{"compound": "SnIn2Te4", "space_group": "R-3m", "method": "r2SCAN+rVV10", "DOS near EF (about ±0.2 eV) [states/eV per atom]": 0.239}
{"compound": "Ti4Pd", "space_group": "I4/mmm", "method": "r2SCAN meta-GGA", "DOS near EF (about ±0.2 eV) [states/eV per atom]": 1.278, "direction-averaged Drude plasma frequency [eV]": 4.222, "ħω_p,ab [eV]": 4.673, "Drude ħω_p (c-axis component) [eV]": 3.130, "ρ0λ averaged over transport directions [10⁻¹⁶ Ω m²]": 8.344, "(ρλ)_ab [10⁻¹⁶ Ω m²]": 6.818}
{"compound": "Si7C", "space_group": "Amm2", "method": "MS0", "DOS near EF (about ±0.2 eV) [states/eV per atom]": 0.043}
{"compound": "CrRh2", "space_group": "P63/mmc", "system": "+2% biaxial strain in the (11-20) plane, other dimensions held", "method": "DFT (PBEsol)", "DOS near EF (about ±0.2 eV) [states/eV per atom]": 0.834, "energy difference ΔE with respect to the unstrained lattice [meV atom⁻¹]": 20.26, "mean in-plane stress σ∥ (positive = tensile) [GPa]": 11.94}
{"compound": "InAlTe2", "space_group": "R-3m", "method": "HSE12s", "DOS near EF (about ±0.2 eV) [states/eV per atom]": 0.216, "mean Fermi velocity ⟨vF⟩ [10⁵ m/s]": 7.680}
{"compound": "AuInTe4", "space_group": "C2/m", "system": "+3% biaxial strain in the (001) plane, other dimensions held", "method": "optB86b-vdW", "DOS near EF (about ±0.2 eV) [states/eV per atom]": 0.540}
{"compound": "Zr2Al", "space_group": "I4/mcm", "system": "in the Zr2Si lattice", "method": "r2SCAN+SOC", "DOS near EF (about ±0.2 eV) [states/eV per atom]": 0.927}
{"compound": "TaNbSb2", "space_group": "Pmm2", "method": "r2SCAN+SOC", "DOS near EF (about ±0.2 eV) [states/eV per atom]": 0.224}